Pb4CdS2Se3 [R-3m, no. 166] by r²SCAN+SOC -> electron band mass 0.11 m₀
ordered Li2ScAlSe1.5S2.5 [P1, no. 1] by DFT (PBEsol) -> electron band mass 1.06 m₀
YSiO [R-3m] by vdW-DF2 -> electron band mass 0.71 m₀
wurtzite CuH, (0001)-plane biaxial strain: +2.4% by DFT (PBEsol) -> electron band mass 0.16 m₀
MgHfO3 [P4mm, no. 99] by rSCAN -> electron band mass 0.42 m₀
ordered In0.6Sc0.4N [C2/m, no. 12], +3% uniaxial strain parallel to [001] by DFT-LDA -> electron band mass 0.17 m₀
CuScTe2 [P-4m2] by DFT-LDA -> electron band mass 1.05 m₀
Zr2SnS3Se3 [P3m1] by r²SCAN+rVV10 -> electron band mass 0.47 m₀